DFT (LDA) run on In5Ga2Sn4 (C2/m), neutral vacant indium site (9-fold site), 33-atom cell finished: density of states N(E) averaged over approximately EF ± 0.4 eV = 0.476 states/eV per atom
r2SCAN+D3(BJ) run on hexagonal NbB2 finished: density of states N(E) averaged over approximately EF ± 0.4 eV = 0.310 states/eV per atom
DFT (r2SCAN) run on Ti8ZnSb2 (P-1), neutral zinc antisite on the titanium site (site 1 of 4), 33-atom cell finished: density of states N(E) averaged over approximately EF ± 0.4 eV = 1.002 states/eV per atom
DFT (r2SCAN) run on Cu2ZnGaTe4 (I-42m), copper-site cobalt, 1 in 8 finished: density of states N(E) averaged over approximately EF ± 0.4 eV = 0.379 states/eV per atom, spin polarization around the Fermi energy = 4.74 %, total magnetic moment per cell = 2.616 Bohr magnetons, highest spin moment of any atom = 2.280 Bohr magnetons